{"formula": "amorphous 3:1:1 indium-gallium-zinc oxide", "case": "O atom (bonded to 3 In and 1 Zn; 3.08 Å from the defect) at an O vacancy with one H 2.1 Å away (charge -1; as H on metal; the missing O was bonded to 1 In and 3 Zn; the metals nearest to the vacant site are Zn at 1.6 Å, Zn at 1.9 Å, In at 2.0 Å, Zn at 2.7 Å and Zn at 3.3 Å)", "xc": "r²SCAN", "remark": "not checked against measurements; a learned potential made the glass; it may ionize in a larger cell; metals trap two of the electrons, and in HSE06 such forms are almost never as stable as charge +1; without the cell's charged background, about 0.2 eV higher per unit of positive charge; with the core hole its sign may differ", "O 1s binding energy shift without final-state effects, relative to the O average in the defect-free film [eV]": 0.33, "initial-state contribution to the O 1s binding energy shift, referenced to the same atom with no defect present [eV]": -0.17}
{"formula": "amorphous 1:2:1 indium-gallium-zinc oxide", "case": "O atom (bonded to 1 In and 2 Ga; 3.77 Å from the defect) at interstitial H (charge -1; as a hydroxyl; nearest metals Ga at 2.3 Å, Ga at 2.4 Å, In at 2.5 Å, Ga at 2.6 Å and In at 2.9 Å)", "xc": "r²SCAN", "remark": "not checked against measurements; a learned potential made the glass; metals trap two of the electrons, and in HSE06 such forms are almost never as stable as charge +1; includes a lasting rearrangement of the glass; without the cell's charged background, about 0.2 eV higher per unit of positive charge; with the core hole its sign may differ", "O 1s binding energy shift without final-state effects, relative to the O average in the defect-free film [eV]": -0.22, "initial-state contribution to the O 1s binding energy shift, referenced to the same atom with no defect present [eV]": -0.06}
{"formula": "amorphous 4:2:3 indium-gallium-zinc oxide", "case": "O atom (bonded to 1 In, 1 Ga and 1 Zn; 3.34 Å from the defect) at an O vacancy (charge +2; the missing O was bonded to 2 In, 1 Ga and 1 Zn; nearest metals In at 2.1 Å, Zn at 2.3 Å, Ga at 2.5 Å, In at 2.7 Å and In at 3.4 Å)", "xc": "r²SCAN", "remark": "not checked against measurements; a learned potential made the glass; without the cell's charged background, about 0.2 eV higher per unit of positive charge; with the core hole its sign may differ", "O 1s binding energy shift without final-state effects, relative to the O average in the defect-free film [eV]": -0.11, "initial-state contribution to the O 1s binding energy shift, referenced to the same atom with no defect present [eV]": 0.14}
{"formula": "amorphous In-Ga-Zn oxide (In:Ga:Zn = 1:4:1)", "case": "O atom (bonded to 2 In, 1 Ga and 1 Zn; 3.79 Å from the defect) at an O vacancy (charge 0; the missing O was bonded to 2 Ga; nearest metals Ga at 1.7 Å, Ga at 1.7 Å, Zn at 2.7 Å, Ga at 2.9 Å and Zn at 3.1 Å)", "xc": "r²SCAN", "remark": "not checked against measurements; a learned potential made the glass; with the core hole its sign may differ", "O 1s binding energy shift without final-state effects, relative to the O average in the defect-free film [eV]": 0.40, "initial-state contribution to the O 1s binding energy shift, referenced to the same atom with no defect present [eV]": -0.13}
{"formula": "a-InGaZnO4 model prepared by cooling at 3 K/ps", "case": "O atom (bonded to 2 In and 1 Ga; 3.90 Å from the defect) at interstitial H (charge -1; as H on metal; nearest metals In at 1.8 Å, Zn at 2.5 Å, Ga at 2.9 Å, In at 3.1 Å and Ga at 3.1 Å)", "xc": "r²SCAN", "remark": "not checked against measurements; a learned potential made the glass; usually not the lowest form at this charge; includes a lasting rearrangement of the glass; without the cell's charged background, about 0.2 eV higher per unit of positive charge; with the core hole its sign may differ", "O 1s binding energy shift without final-state effects, relative to the O average in the defect-free film [eV]": -0.49, "initial-state contribution to the O 1s binding energy shift, referenced to the same atom with no defect present [eV]": -0.10}
{"formula": "a-Ga-Zn-O (cation ratio Ga:Zn = 5:1)", "case": "O atom (bonded to 3 Ga; 3.53 Å from the defect) at an O vacancy (charge 0; the missing O was bonded to 2 Ga and 1 Zn; nearest metals Zn at 1.6 Å, Ga at 1.7 Å, Ga at 1.7 Å, Ga at 3.2 Å and Ga at 3.7 Å)", "xc": "r²SCAN", "remark": "not checked against measurements; a learned potential made the glass; with the core hole its sign may differ", "O 1s binding energy shift without final-state effects, relative to the O average in the defect-free film [eV]": -0.21, "initial-state contribution to the O 1s binding energy shift, referenced to the same atom with no defect present [eV]": 0.13}
{"formula": "a-Ga-Zn-O (cation ratio Ga:Zn = 1:5)", "case": "O atom (bonded to 2 Ga and 1 Zn; 2.78 Å from the defect) at an O vacancy holding one H (charge +1; as H on metal; the missing O was bonded to 1 Ga and 3 Zn; nearest metals Ga at 1.8 Å, Zn at 2.1 Å, Zn at 2.6 Å, Zn at 2.8 Å and Ga at 3.2 Å)", "xc": "r²SCAN", "remark": "not checked against measurements; a learned potential made the glass; without the cell's charged background, about 0.2 eV higher per unit of positive charge; with the core hole its sign may differ", "O 1s binding energy shift without final-state effects, relative to the O average in the defect-free film [eV]": 0.23, "initial-state contribution to the O 1s binding energy shift, referenced to the same atom with no defect present [eV]": -0.06}
{"formula": "a-In-Ga-O (cation ratio In:Ga = 1:1)", "case": "O atom (bonded to 2 In and 1 Ga; 3.10 Å from the defect) at an O vacancy (charge +2; the missing O was bonded to 3 Ga; nearest metals Ga at 2.0 Å, Ga at 2.2 Å, Ga at 2.3 Å, Ga at 3.2 Å and In at 3.5 Å)", "xc": "r²SCAN", "remark": "not checked against measurements; a learned potential made the glass; without the cell's charged background, about 0.2 eV higher per unit of positive charge; with the core hole its sign may differ", "O 1s binding energy shift without final-state effects, relative to the O average in the defect-free film [eV]": -0.15, "initial-state contribution to the O 1s binding energy shift, referenced to the same atom with no defect present [eV]": -0.09}
{"formula": "amorphous In-Ga oxide (In:Ga = 1:2)", "case": "O atom (bonded to 2 In and 1 Ga; 2.82 Å from the defect) at an O vacancy (charge 0; the missing O was bonded to 1 In and 3 Ga; nearest metals Ga at 1.6 Å, Ga at 1.7 Å, Ga at 2.3 Å, In at 2.7 Å and Ga at 3.2 Å)", "xc": "r²SCAN", "remark": "not checked against measurements; a learned potential made the glass; with the core hole its sign may differ", "O 1s binding energy shift without final-state effects, relative to the O average in the defect-free film [eV]": -0.43, "initial-state contribution to the O 1s binding energy shift, referenced to the same atom with no defect present [eV]": 0.18}
{"formula": "Ga2O3 with an amorphous structure", "case": "O atom (bonded to 3 Ga; 2.82 Å from the defect) at an O vacancy holding one H (charge +1; as H on metal; the missing O was bonded to 3 Ga; nearest metals Ga at 1.7 Å, Ga at 1.9 Å, Ga at 2.8 Å, Ga at 2.9 Å and Ga at 3.2 Å)", "xc": "r²SCAN", "remark": "not checked against measurements; a learned potential made the glass; without the cell's charged background, about 0.2 eV higher per unit of positive charge; with the core hole its sign may differ", "O 1s binding energy shift without final-state effects, relative to the O average in the defect-free film [eV]": 0.86, "initial-state contribution to the O 1s binding energy shift, referenced to the same atom with no defect present [eV]": 0.37}
{"formula": "amorphous 2:1:3 indium-gallium-zinc oxide", "case": "O atom (bonded to 2 In and 2 Zn; 2.67 Å from the defect) at interstitial H (charge -1; as a hydroxyl; nearest metals Zn at 2.5 Å, In at 2.5 Å, Zn at 2.5 Å, Zn at 2.6 Å and In at 2.7 Å)", "xc": "r²SCAN", "remark": "not checked against measurements; a learned potential made the glass; it may ionize in a larger cell; metals trap two of the electrons, and in HSE06 such forms are almost never as stable as charge +1; without the cell's charged background, about 0.2 eV higher per unit of positive charge; with the core hole its sign may differ", "O 1s binding energy shift without final-state effects, relative to the O average in the defect-free film [eV]": -0.22, "initial-state contribution to the O 1s binding energy shift, referenced to the same atom with no defect present [eV]": -0.24}
{"formula": "a-In-Zn-O (cation ratio In:Zn = 2:1)", "case": "O atom (neighbours In at 2.16 Å (which has 5 O), In at 2.16 Å (6 O), In at 2.22 Å (5 O), In at 2.41 Å (6 O); 2.7 Å from the defect) at interstitial H (charge -1; as H on metal; nearest metals In at 1.9 Å, In at 1.9 Å, In at 2.5 Å, In at 3.1 Å and In at 3.4 Å)", "xc": "r²SCAN", "remark": "not checked against measurements; a learned potential made the glass; the structure isn't a minimum in HSE06; usually not the lowest form at this charge; includes a lasting rearrangement of the glass; without the cell's charged background, about 0.2 eV higher per unit of positive charge; with the core hole its sign may differ", "O 1s binding energy shift without final-state effects, relative to the O average in the defect-free film [eV]": -0.48, "initial-state contribution to the O 1s binding energy shift, referenced to the same atom with no defect present [eV]": -0.28}
{"formula": "amorphous In-Zn oxide (In:Zn = 1:1)", "case": "O atom (bonded to 2 In and 2 Zn; 3.63 Å from the defect) at an O vacancy (charge 0; the missing O was bonded to 1 In and 3 Zn; nearest metals In at 1.5 Å, Zn at 1.9 Å, Zn at 2.2 Å, Zn at 2.9 Å and Zn at 3.3 Å)", "xc": "r²SCAN", "remark": "not checked against measurements; a learned potential made the glass; with the core hole its sign may differ", "O 1s binding energy shift without final-state effects, relative to the O average in the defect-free film [eV]": -0.27, "initial-state contribution to the O 1s binding energy shift, referenced to the same atom with no defect present [eV]": -0.05}
{"formula": "amorphous Ga-Zn oxide (Ga:Zn = 1:1)", "case": "O atom (bonded to 1 Ga and 2 Zn; 3.06 Å from the defect) at interstitial H (charge -1; as H on metal; nearest metals Zn at 1.6 Å, Zn at 1.8 Å, Ga at 2.8 Å, Zn at 2.9 Å and Zn at 2.9 Å)", "xc": "r²SCAN", "remark": "not checked against measurements; a learned potential made the glass; usually not the lowest form at this charge; without the cell's charged background, about 0.2 eV higher per unit of positive charge; with the core hole its sign may differ", "O 1s binding energy shift without final-state effects, relative to the O average in the defect-free film [eV]": -0.81, "initial-state contribution to the O 1s binding energy shift, referenced to the same atom with no defect present [eV]": -0.41}
{"formula": "a-In-Ga-O (cation ratio In:Ga = 1:5)", "case": "O atom (bonded to 3 Ga; to 2 Ga without the defect; 3.37 Å from the defect) at an O vacancy (charge +2; the missing O was bonded to 3 Ga; nearest metals Ga at 1.6 Å, Ga at 2.0 Å, Ga at 2.1 Å, In at 2.9 Å and Ga at 3.6 Å)", "xc": "r²SCAN", "remark": "not checked against measurements; a learned potential made the glass; without the cell's charged background, about 0.2 eV higher per unit of positive charge; with the core hole its sign may differ", "O 1s binding energy shift without final-state effects, relative to the O average in the defect-free film [eV]": 0.28, "initial-state contribution to the O 1s binding energy shift, referenced to the same atom with no defect present [eV]": 0.95}
{"formula": "a-In-Zn-O (cation ratio In:Zn = 1:2)", "case": "O atom (bonded to 1 In and 3 Zn; 1.90 Å from the defect) at interstitial H (charge -1; as a hydroxyl; nearest metals Zn at 2.4 Å, Zn at 2.5 Å, Zn at 2.5 Å, Zn at 2.5 Å and In at 3.1 Å)", "xc": "r²SCAN", "remark": "not checked against measurements; a learned potential made the glass; it may ionize in a larger cell; metals trap two of the electrons, and in HSE06 such forms are almost never as stable as charge +1; includes a lasting rearrangement of the glass; without the cell's charged background, about 0.2 eV higher per unit of positive charge; with the core hole its sign may differ", "O 1s binding energy shift without final-state effects, relative to the O average in the defect-free film [eV]": -0.08, "initial-state contribution to the O 1s binding energy shift, referenced to the same atom with no defect present [eV]": 0.04}
{"formula": "amorphous Ga-Zn oxide (Ga:Zn = 1:2)", "case": "O atom (bonded to 2 Ga and 1 Zn; 2.67 Å from the defect) at interstitial H (charge -1; as a hydroxyl; nearest metals Ga at 2.4 Å, Ga at 2.6 Å, Zn at 2.6 Å, Zn at 2.8 Å and Zn at 3.0 Å)", "xc": "r²SCAN", "remark": "not checked against measurements; a learned potential made the glass; metals trap two of the electrons, and in HSE06 such forms are almost never as stable as charge +1; without the cell's charged background, about 0.2 eV higher per unit of positive charge; with the core hole its sign may differ", "O 1s binding energy shift without final-state effects, relative to the O average in the defect-free film [eV]": -0.36, "initial-state contribution to the O 1s binding energy shift, referenced to the same atom with no defect present [eV]": -0.50}
{"formula": "a-In-Ga-O (cation ratio In:Ga = 2:1)", "case": "O atom (bonded to 1 In and 2 Ga; 3.43 Å from the defect) at an O vacancy holding two H (charge +2; as one H on metal and a hydroxyl; the missing O was bonded to 2 In and 2 Ga; nearest metals Ga at 1.8 Å, Ga at 1.9 Å, In at 2.7 Å, In at 3.2 Å and Ga at 3.5 Å)", "xc": "r²SCAN", "remark": "not checked against measurements; a learned potential made the glass; includes a lasting rearrangement of the glass; without the cell's charged background, about 0.2 eV higher per unit of positive charge; with the core hole its sign may differ", "O 1s binding energy shift without final-state effects, relative to the O average in the defect-free film [eV]": -0.46, "initial-state contribution to the O 1s binding energy shift, referenced to the same atom with no defect present [eV]": 0.12}
{"formula": "amorphous 3:2:1 indium-gallium-zinc oxide", "case": "O atom (neighbours Ga at 1.80 Å (which has 4 O), Ga at 1.89 Å (3 O), Zn at 1.94 Å (4 O); 3.0 Å from the defect) at an O vacancy (charge 0; the missing O was bonded to 1 In, 1 Ga and 1 Zn; nearest metals Zn at 1.5 Å, Ga at 1.7 Å, In at 2.5 Å, In at 3.1 Å and Ga at 3.4 Å)", "xc": "r²SCAN", "remark": "not checked against measurements; a learned potential made the glass; with the core hole its sign may differ", "O 1s binding energy shift without final-state effects, relative to the O average in the defect-free film [eV]": -0.05, "initial-state contribution to the O 1s binding energy shift, referenced to the same atom with no defect present [eV]": -0.18}
{"formula": "amorphous 2:3:1 indium-gallium-zinc oxide", "case": "O atom (bonded to 1 In, 1 Ga and 1 Zn; 3.74 Å from the defect) at interstitial H (charge +1; as a hydroxyl; nearest metals Zn at 2.3 Å, Zn at 2.4 Å, Ga at 2.4 Å, Ga at 2.5 Å and In at 3.0 Å)", "xc": "r²SCAN", "remark": "not checked against measurements; a learned potential made the glass; without the cell's charged background, about 0.2 eV higher per unit of positive charge; with the core hole its sign may differ", "O 1s binding energy shift without final-state effects, relative to the O average in the defect-free film [eV]": 0.09, "initial-state contribution to the O 1s binding energy shift, referenced to the same atom with no defect present [eV]": 0.15}
{"formula": "amorphous In-Ga-Zn oxide (In:Ga:Zn = 2:1:2)", "case": "O atom (bonded to 2 In and 2 Zn; 3.42 Å from the defect) at an O vacancy holding two H (charge 0; as two H on metals; the missing O was bonded to 3 In and 1 Zn; nearest metals In at 2.0 Å, Zn at 2.1 Å, In at 2.2 Å, In at 2.3 Å and Zn at 3.6 Å)", "xc": "r²SCAN", "remark": "not checked against measurements; a learned potential made the glass; with the core hole its sign may differ", "O 1s binding energy shift without final-state effects, relative to the O average in the defect-free film [eV]": -0.05, "initial-state contribution to the O 1s binding energy shift, referenced to the same atom with no defect present [eV]": -0.13}
{"formula": "amorphous In-Zn oxide (In:Zn = 1:5)", "case": "O atom (bonded to 4 Zn; 3.70 Å from the defect) at an O vacancy (charge 0; the missing O was bonded to 1 In and 3 Zn; nearest metals Zn at 1.5 Å, Zn at 2.0 Å, Zn at 2.4 Å, In at 2.5 Å and Zn at 3.1 Å)", "xc": "r²SCAN", "remark": "not checked against measurements; a learned potential made the glass; with the core hole its sign may differ", "O 1s binding energy shift without final-state effects, relative to the O average in the defect-free film [eV]": -0.31, "initial-state contribution to the O 1s binding energy shift, referenced to the same atom with no defect present [eV]": -0.09}
{"formula": "amorphous In2O3", "case": "O atom (bonded to 4 In; 2.71 Å from the defect) at interstitial H (charge -1; as a hydroxyl; nearest metals In at 2.3 Å, In at 2.6 Å, In at 2.7 Å, In at 2.9 Å and In at 3.0 Å)", "xc": "r²SCAN", "remark": "not checked against measurements; a learned potential made the glass; metals trap two of the electrons, and in HSE06 such forms are almost never as stable as charge +1; includes a lasting rearrangement of the glass; without the cell's charged background, about 0.2 eV higher per unit of positive charge; with the core hole its sign may differ", "O 1s binding energy shift without final-state effects, relative to the O average in the defect-free film [eV]": 0.51, "initial-state contribution to the O 1s binding energy shift, referenced to the same atom with no defect present [eV]": 0.02}
{"formula": "a-Ga-Zn-O (cation ratio Ga:Zn = 2:1)", "case": "O atom (bonded to 2 Ga and 1 Zn; 3.03 Å from the defect) at an O vacancy (charge 0; the missing O was bonded to 2 Ga and 2 Zn; nearest metals Zn at 1.6 Å, Zn at 1.6 Å, Ga at 1.9 Å, Ga at 2.5 Å and Ga at 3.5 Å)", "xc": "r²SCAN", "remark": "not checked against measurements; a learned potential made the glass; with the core hole its sign may differ", "O 1s binding energy shift without final-state effects, relative to the O average in the defect-free film [eV]": 0.54, "initial-state contribution to the O 1s binding energy shift, referenced to the same atom with no defect present [eV]": 0.12}
{"formula": "amorphous 1:3:6 indium-gallium-zinc oxide", "case": "O atom (bonded to 2 Ga and 1 Zn; 2.49 Å from the defect) at an O vacancy (charge +2; the missing O was bonded to 2 Ga and 1 Zn; nearest metals Ga at 1.6 Å, Ga at 2.0 Å, Zn at 2.4 Å, Ga at 3.3 Å and Zn at 3.3 Å)", "xc": "r²SCAN", "remark": "not checked against measurements; a learned potential made the glass; includes a lasting rearrangement of the glass; without the cell's charged background, about 0.2 eV higher per unit of positive charge; with the core hole its sign may differ", "O 1s binding energy shift without final-state effects, relative to the O average in the defect-free film [eV]": -0.02, "initial-state contribution to the O 1s binding energy shift, referenced to the same atom with no defect present [eV]": 0.17}
{"formula": "amorphous 10:1:1 indium-gallium-zinc oxide", "case": "O atom (bonded to 4 In; 3.36 Å from the defect) at an O vacancy (charge +2; the missing O was bonded to 3 In and 1 Ga; nearest metals Ga at 2.0 Å, In at 2.3 Å, In at 2.4 Å, In at 2.9 Å and In at 3.5 Å)", "xc": "r²SCAN", "remark": "not checked against measurements; a learned potential made the glass; includes a lasting rearrangement of the glass; without the cell's charged background, about 0.2 eV higher per unit of positive charge; with the core hole its sign may differ", "O 1s binding energy shift without final-state effects, relative to the O average in the defect-free film [eV]": 0.06, "initial-state contribution to the O 1s binding energy shift, referenced to the same atom with no defect present [eV]": -0.26}
{"formula": "amorphous In-Ga-Zn oxide (In:Ga:Zn = 5:1:3)", "case": "O atom (bonded to 4 In; to 3 In and 1 Zn without the defect; 3.90 Å from the defect) at an O vacancy (charge +2; the missing O was bonded to 2 In and 2 Zn; nearest metals In at 2.1 Å, Zn at 2.4 Å, In at 2.5 Å, Zn at 2.7 Å and Zn at 2.9 Å)", "xc": "r²SCAN", "remark": "not checked against measurements; a learned potential made the glass; includes a lasting rearrangement of the glass; without the cell's charged background, about 0.2 eV higher per unit of positive charge; with the core hole its sign may differ", "O 1s binding energy shift without final-state effects, relative to the O average in the defect-free film [eV]": -0.17, "initial-state contribution to the O 1s binding energy shift, referenced to the same atom with no defect present [eV]": 0.11}
{"formula": "amorphous 5:1:6 indium-gallium-zinc oxide", "case": "O atom (neighbours Zn at 1.90 Å (which has 3 O), Zn at 1.95 Å (4 O), Zn at 1.98 Å (4 O), Zn at 2.09 Å (4 O); 2.61 Å from the defect) at an O vacancy (charge +2; the missing O was bonded to 2 In and 2 Zn; nearest metals Zn at 2.1 Å, In at 2.2 Å, In at 2.6 Å, Zn at 2.8 Å and Zn at 3.1 Å)", "xc": "r²SCAN", "remark": "not checked against measurements; a learned potential made the glass; without the cell's charged background, about 0.2 eV higher per unit of positive charge; with the core hole its sign may differ", "O 1s binding energy shift without final-state effects, relative to the O average in the defect-free film [eV]": 0.83, "initial-state contribution to the O 1s binding energy shift, referenced to the same atom with no defect present [eV]": 0.80}
{"formula": "a-In-Zn-O (cation ratio In:Zn = 5:1)", "case": "O atom (bonded to 3 In and 1 Zn; 3.95 Å from the defect) at an O vacancy holding one H (charge -1; as H on metal; the missing O was bonded to 4 In; nearest metals In at 1.9 Å, In at 2.0 Å, In at 2.3 Å, In at 2.9 Å and Zn at 3.7 Å)", "xc": "r²SCAN", "remark": "not checked against measurements; a learned potential made the glass; it may ionize in a larger cell; metals trap two of the electrons, and in HSE06 such forms are almost never as stable as charge +1; without the cell's charged background, about 0.2 eV higher per unit of positive charge; with the core hole its sign may differ", "O 1s binding energy shift without final-state effects, relative to the O average in the defect-free film [eV]": -0.28, "initial-state contribution to the O 1s binding energy shift, referenced to the same atom with no defect present [eV]": 0.00}
{"formula": "amorphous 3:1:2 indium-gallium-zinc oxide", "case": "O atom (bonded to 3 In and 1 Zn; 3.53 Å from the defect) at interstitial H (charge -1; as a hydroxyl; nearest metals Ga at 2.3 Å, In at 2.6 Å, In at 2.8 Å, In at 2.8 Å and Ga at 3.0 Å)", "xc": "r²SCAN", "remark": "not checked against measurements; a learned potential made the glass; it may ionize in a larger cell; metals trap two of the electrons, and in HSE06 such forms are almost never as stable as charge +1; without the cell's charged background, about 0.2 eV higher per unit of positive charge; with the core hole its sign may differ", "O 1s binding energy shift without final-state effects, relative to the O average in the defect-free film [eV]": -0.21, "initial-state contribution to the O 1s binding energy shift, referenced to the same atom with no defect present [eV]": -0.07}
{"formula": "a-In-Zn-O (cation ratio In:Zn = 1:3)", "case": "O atom (bonded to 4 Zn; 3.77 Å from the defect) at interstitial H (charge +1; as a hydroxyl; nearest metals Zn at 2.4 Å, Zn at 2.4 Å, Zn at 2.6 Å, Zn at 2.6 Å and In at 2.6 Å)", "xc": "r²SCAN", "remark": "not checked against measurements; a learned potential made the glass; without the cell's charged background, about 0.2 eV higher per unit of positive charge; with the core hole its sign may differ", "O 1s binding energy shift without final-state effects, relative to the O average in the defect-free film [eV]": 0.09, "initial-state contribution to the O 1s binding energy shift, referenced to the same atom with no defect present [eV]": 0.10}